amorphous Ga-Zn mixed oxide with a molar Ga-to-Zn ratio of 1:2, Zn atom (neighbours O at 1.96, 1.97, 1.98 and 1.99 Å; nearest metal Ga at 3.14 Å; 5.21 Å from the defect) at interstitial H (charge 0; as a hydroxyl; nearest metals Ga at 2.4 Å, Zn at 2.5 Å, Ga at 2.6 Å, Zn at 2.7 Å and Zn at 2.8 Å) / LAK on r²SCAN geometries (remark: not checked against measurements; a learned potential made the glass; the isotropic part lacks core polarization; this form is never the stable one in HSE06) / ⁶⁷Zn isotropic hyperfine parameter A_iso: 16.3 MHz / principal ⁶⁷Zn hyperfine coupling constant of smallest magnitude: 15.0 MHz / principal ⁶⁷Zn HFCC (middle in magnitude): 15.7 MHz / principal value of A(⁶⁷Zn) with the largest magnitude: 18.3 MHz
amorphous In-Zn mixed oxide with a molar In-to-Zn ratio of 1:1, Zn atom (neighbours O at 1.94, 1.99, 2.07 and 2.21 Å; H at 1.78 Å; nearest metal In at 3.05 Å; 1.78 Å from the defect) at interstitial H (charge 0; as H on metal; nearest metals Zn at 1.7 Å, Zn at 1.8 Å, In at 2.4 Å, Zn at 3.2 Å and In at 3.3 Å) / DFT-r2SCAN (remark: a learned potential made the glass; the structure isn't a minimum in HSE06; the isotropic part lacks core polarization; this form is never the stable one in HSE06) / ⁶⁷Zn isotropic hyperfine parameter A_iso: -42.3 MHz / principal ⁶⁷Zn hyperfine coupling constant of smallest magnitude: -34.7 MHz / principal ⁶⁷Zn HFCC (middle in magnitude): -36.0 MHz / principal value of A(⁶⁷Zn) with the largest magnitude: -56.1 MHz
amorphous Ga-Zn mixed oxide with a molar Ga-to-Zn ratio of 1:5, Zn atom (neighbours O at 1.94, 1.96 and 1.99 Å; H at 1.75 Å; nearest metal Zn at 2.77 Å; 1.75 Å from the defect) at interstitial H (charge 0; as H on metal; nearest metals Zn at 1.7 Å, Zn at 1.7 Å, Zn at 2.4 Å, Ga at 3.0 Å and Ga at 3.3 Å) / LAK on r²SCAN geometries (remark: a learned potential made the glass; the isotropic part lacks core polarization; this form is never the stable one in HSE06) / ⁶⁷Zn isotropic hyperfine parameter A_iso: -15.1 MHz / principal ⁶⁷Zn hyperfine coupling constant of smallest magnitude: 0.4 MHz / principal ⁶⁷Zn HFCC (middle in magnitude): -18.9 MHz / principal value of A(⁶⁷Zn) with the largest magnitude: -26.6 MHz
a-InGaZnO₄ model prepared by cooling at 270 K/ps, Zn atom (neighbours O at 2.01, 2.06, 2.07, 2.10 and 2.46 Å; nearest metal In at 3.05 Å; 1.76 Å from the defect) at an O vacancy (charge +1; the missing O was bonded to 2 In and 2 Zn; nearest metals Zn at 1.8 Å, In at 2.0 Å, Zn at 2.1 Å, In at 2.4 Å and Ga at 3.4 Å) / DFT-r2SCAN (remark: not checked against measurements; a learned potential made the glass; it may ionize in a larger cell; the isotropic part lacks core polarization; this form is never the stable one in HSE06) / ⁶⁷Zn isotropic hyperfine parameter A_iso: 67.4 MHz / principal ⁶⁷Zn hyperfine coupling constant of smallest magnitude: 63.0 MHz / principal ⁶⁷Zn HFCC (middle in magnitude): 66.3 MHz / principal value of A(⁶⁷Zn) with the largest magnitude: 72.9 MHz
amorphous In-Zn oxide (In:Zn = 1:2), Zn atom (neighbours O at 1.91, 1.94 and 1.94 Å; nearest metal In at 2.99 Å; 2.21 Å from the defect) at an O vacancy (charge +1; the missing O was bonded to 2 In and 2 Zn; nearest metals In at 1.7 Å, Zn at 2.2 Å, Zn at 2.5 Å, In at 2.6 Å and Zn at 2.9 Å) / DFT-r2SCAN (remark: not checked against measurements; a learned potential made the glass; it may ionize in a larger cell; the isotropic part lacks core polarization; this form is never the stable one in HSE06) / ⁶⁷Zn isotropic hyperfine parameter A_iso: 52.7 MHz / principal ⁶⁷Zn hyperfine coupling constant of smallest magnitude: 44.3 MHz / principal ⁶⁷Zn HFCC (middle in magnitude): 48.2 MHz / principal value of A(⁶⁷Zn) with the largest magnitude: 65.5 MHz
amorphous In-Ga-Zn oxide (In:Ga:Zn = 1:3:6), Zn atom (neighbours O at 1.98, 1.98, 1.99 and 2.06 Å; nearest metal Zn at 2.86 Å; 1.88 Å from the defect) at an O vacancy (charge +1; the missing O was bonded to 2 Ga and 2 Zn; nearest metals Ga at 1.8 Å, Zn at 1.9 Å, Ga at 2.4 Å, Zn at 2.4 Å and Ga at 3.5 Å) / LAK on r²SCAN geometries (remark: not checked against measurements; a learned potential made the glass; the isotropic part lacks core polarization; this form is never the stable one in HSE06) / ⁶⁷Zn isotropic hyperfine parameter A_iso: 2.3 MHz / principal ⁶⁷Zn hyperfine coupling constant of smallest magnitude: -0.7 MHz / principal ⁶⁷Zn HFCC (middle in magnitude): 2.1 MHz / principal value of A(⁶⁷Zn) with the largest magnitude: 5.4 MHz
amorphous In-Zn mixed oxide with a molar In-to-Zn ratio of 1:3, Zn atom (neighbours O at 1.85, 1.87 and 2.24 Å; nearest metal Zn at 2.67 Å; 2.44 Å from the defect) at an O vacancy (charge +1; the missing O was bonded to 2 In and 2 Zn; nearest metals In at 2.0 Å, Zn at 2.4 Å, In at 2.5 Å, Zn at 2.7 Å and Zn at 2.8 Å) / DFT-r2SCAN (remark: not checked against measurements; a learned potential made the glass; it may ionize in a larger cell; the isotropic part lacks core polarization; this form is never the stable one in HSE06) / ⁶⁷Zn isotropic hyperfine parameter A_iso: 49.7 MHz / principal ⁶⁷Zn hyperfine coupling constant of smallest magnitude: 42.9 MHz / principal ⁶⁷Zn HFCC (middle in magnitude): 49.3 MHz / principal value of A(⁶⁷Zn) with the largest magnitude: 56.9 MHz
amorphous Ga-Zn oxide (Ga:Zn = 2:1), Zn atom (neighbours O at 1.89, 1.94 and 1.97 Å; H at 1.75 and 1.83 Å; nearest metal Ga at 2.73 Å; 1.75 Å from the defect) at an O vacancy holding two H (charge +1; as two H on metals; the missing O was bonded to 2 Ga and 1 Zn; nearest metals Zn at 1.8 Å, Ga at 1.9 Å, Ga at 2.2 Å, Ga at 3.0 Å and Ga at 3.3 Å) / DFT-r2SCAN (remark: a learned potential made the glass; the structure isn't a minimum in HSE06; the isotropic part lacks core polarization; this form is never the stable one in HSE06) / ⁶⁷Zn isotropic hyperfine parameter A_iso: -42.7 MHz / principal ⁶⁷Zn hyperfine coupling constant of smallest magnitude: -28.1 MHz / principal ⁶⁷Zn HFCC (middle in magnitude): -46.1 MHz / principal value of A(⁶⁷Zn) with the largest magnitude: -53.8 MHz